formula  method  remark  result  experiment
Ca deposited on GaAs (110)  r2SCAN with HSE06 band edges  this method failed a lab check: a barrier's change between two contacts on one III–V crystal; this method failed a lab check: a barrier's change between two nitrides or other such compounds on Si or Ge  electron barrier 0.55 eV; hole barrier 0.68 eV  Ca on GaAs: Schottky barrier for electrons = 0.56 eV (300 K, n-type; average where reported values spread)
P42/mnm GeO2(100) on C2/m Al2O3(100)  r2SCAN+rVV10  -  work of separation 0.63 J/m²; shortest distance across 1.89 Å; interface dipole 0.83 eV  -
orthorhombic Cu3Ge (100) on top of cubic PbSe (111)  r2SCAN+rVV10  -  shortest distance across 2.73 Å; interface dipole 0.75 eV  -
tetragonal HfSiO4 (110) on top of cubic TiC (100)  r2SCAN+rVV10  this method missed its lab check  static permittivity of the film along the normal 11.4  -
cubic YZn (110) on top of rhombohedral Sr2NBr (10-14)  r2SCAN+rVV10  -  shortest distance across 2.08 Å; interface dipole 1.79 eV  -
amorphous Y0.6In0.4O1.5/4H-SiC heterojunction  r²SCAN  a learned potential made the glass  insulator density 5.618 g/cm³; insulator's optical permittivity 3.929  -
interface of Al0.6875Ga0.3125As with MgS, pseudomorphic on Ge(110)  HSE06+SOC  this method failed a lab check: barrier for electrons  electron barrier from the first layer into the second 0.102 eV  -
orthorhombic PtGe2 (010) on top of cubic Fe3Al (100)  r2SCAN+rVV10  -  work of separation 3.68 J/m²; shortest distance across 2.50 Å; contact potential 0.70 eV  -
Bi (0001) on a HfGeO4 (001) (scheelite type) substrate  r2SCAN+rVV10  this method failed a lab check: a work of adhesion's change between two substrates  work of separation 0.29 J/m²; work of adhesion (at most twice the metal's surface energy) 0.29 J/m²; contact angle 93 degrees  -
ScRe2 on β-Ga2O3(-201)  r²SCAN  -  interface energy -2.81 J/m²  -
cubic CaF2 (111) contacted by tetragonal MnGa (001)  r2SCAN+rVV10 with HSE06 band edges  this method failed a lab check: a barrier's change between two metals on one substrate  electron barrier 2.74 eV; hole barrier 6.75 eV  -
Cmc21 Ag2GeS3(110) on Pnma YF3(010)  r2SCAN+rVV10 with HSE06 band edges  -  valence offset (film less substrate) 4.93 eV; conduction offset (film less substrate) -3.77 eV  -